At the DFT-r2SCAN level, K₂LiGaAs₂ [#64] shows a mean Bader charge on potassium atoms of 0.75 e, a mean Bader charge on lithium atoms of 0.87 e, a mean Bader charge on gallium atoms of 0.56 e and a mean Bader charge on arsenic atoms of -1.46 e.
At the DFT-r2SCAN level, TaGe2 [P4/nmm] shows a mean Bader charge on tantalum atoms of 1.13 e and a mean Bader charge on germanium atoms of -0.57 e.
According to DFT-r2SCAN, ZrV₄S₈ [#194] has a mean Bader charge on zirconium atoms of 2.14 e, a mean Bader charge on vanadium atoms of 1.42 e and a mean Bader charge on sulfur atoms of -0.97 e.
At the r2SCAN+rVV10 level, Cs₃RbK₂Cl₆ [#12] shows a mean Bader charge on cesium atoms of 0.85 e, a mean Bader charge on rubidium atoms of 0.85 e, a mean Bader charge on potassium atoms of 0.86 e and a mean Bader charge on chlorine atoms of -0.85 e.
At the DFT-r2SCAN level, La4Rh3Pd [Pmm2] shows a mean Bader charge on lanthanum atoms of 1.31 e, a mean Bader charge on rhodium atoms of -1.34 e and a mean Bader charge on palladium atoms of -1.23 e.
At the r2SCAN+U level, K₄CoMo₄O₁₅ [#2] shows a mean Bader charge on potassium atoms of 0.88 e, a mean Bader charge on cobalt atoms of 1.49 e, a mean Bader charge on molybdenum atoms of 2.76 e and a mean Bader charge on oxygen atoms of -1.07 e.
At the r2SCAN+rVV10 level, Rb₂MgGaSb₂ [#72] shows a mean Bader charge on rubidium atoms of 0.72 e, a mean Bader charge on magnesium atoms of 1.49 e, a mean Bader charge on gallium atoms of 0.15 e and a mean Bader charge on antimony atoms of -1.54 e.
According to r2SCAN+rVV10, AgIn₅Se₈ [#111] has a mean Bader charge on silver atoms of 0.28 e, a mean Bader charge on indium atoms of 1.11 e and a mean Bader charge on selenium atoms of -0.73 e.
At the DFT-r2SCAN level, Ca₂AgScSe₄ [#10] shows a mean Bader charge on silver atoms of 0.41 e, a mean Bader charge on calcium atoms of 1.49 e, a mean Bader charge on scandium atoms of 1.84 e and a mean Bader charge on selenium atoms of -1.31 e.
At the DFT-r2SCAN level, Hf₃Zr [#44] shows a mean Bader charge on hafnium atoms of -0.16 e and a mean Bader charge on zirconium atoms of 0.47 e.
At the DFT-r2SCAN level, GdP7 [P21/c] shows a mean Bader charge on gadolinium atoms of 1.81 e and a mean Bader charge on phosphorus atoms of -0.26 e.
According to DFT-r2SCAN, Y6BiAs2S3 [C2/m] has a mean Bader charge on yttrium atoms of 1.76 e, a mean Bader charge on bismuth atoms of -1.69 e, a mean Bader charge on arsenic atoms of -1.96 e and a mean Bader charge on sulfur atoms of -1.65 e.
According to r2SCAN+U, Ca₂TiTaO₆ [#12] has a mean Bader charge on calcium atoms of 1.61 e, a mean Bader charge on titanium atoms of 2.09 e, a mean Bader charge on tantalum atoms of 2.97 e and a mean Bader charge on oxygen atoms of -1.38 e.
According to DFT-r2SCAN, Pt₅GaBi [#123] has a mean Bader charge on platinum atoms of -0.36 e, a mean Bader charge on gallium atoms of 1.05 e and a mean Bader charge on bismuth atoms of 0.77 e.
At the DFT-r2SCAN level, spinel ZnGa2O4 [Fd-3m] shows a mean Bader charge on zinc atoms of 1.34 e, a mean Bader charge on gallium atoms of 1.99 e and a mean Bader charge on oxygen atoms of -1.33 e.
At the DFT-r2SCAN level, K₃TlAc₂O₆ [#12] shows a mean Bader charge on potassium atoms of 0.81 e, a mean Bader charge on thallium atoms of 1.42 e, a mean Bader charge on actinium atoms of 2.19 e and a mean Bader charge on oxygen atoms of -1.37 e.
According to r2SCAN+rVV10, Bi₈Se₇ [#164] has a mean Bader charge on bismuth atoms of 0.67 e and a mean Bader charge on selenium atoms of -0.76 e.
At the DFT-r2SCAN level, HoCuSb₂ [#129] shows a mean Bader charge on holmium atoms of 1.60 e, a mean Bader charge on copper atoms of -0.10 e and a mean Bader charge on antimony atoms of -0.75 e.
According to DFT-r2SCAN, MnRuIrSn [#216] has a mean Bader charge on manganese atoms of 0.90 e, a mean Bader charge on ruthenium atoms of -0.54 e, a mean Bader charge on iridium atoms of -1.17 e and a mean Bader charge on tin atoms of 0.81 e.
At the r2SCAN+U level, CuMn₂Fe₃(PO₄)₆ [#1] shows a mean Bader charge on copper atoms of 1.56 e, a mean Bader charge on manganese atoms of 1.94 e, a mean Bader charge on iron atoms of 2.04 e, a mean Bader charge on phosphorus atoms of 3.90 e and a mean Bader charge on oxygen atoms of -1.46 e.
According to DFT-r2SCAN, Sc₂MgHf [#166] has a mean Bader charge on scandium atoms of 0.84 e, a mean Bader charge on magnesium atoms of -0.57 e and a mean Bader charge on hafnium atoms of -1.12 e.
At the DFT-r2SCAN level, Ti₂GaAl₂ [#83] shows a mean Bader charge on titanium atoms of 0.90 e, a mean Bader charge on gallium atoms of -1.14 e and a mean Bader charge on aluminum atoms of -0.33 e.
At the DFT-r2SCAN level, Zr₃MnRu₂ [#123] shows a mean Bader charge on zirconium atoms of 1.36 e, a mean Bader charge on manganese atoms of -0.89 e and a mean Bader charge on ruthenium atoms of -1.59 e.
According to DFT-r2SCAN, MnAuAl [P63/mmc] has a mean Bader charge on manganese atoms of 0.70 e, a mean Bader charge on gold atoms of -2.42 e and a mean Bader charge on aluminum atoms of 1.71 e.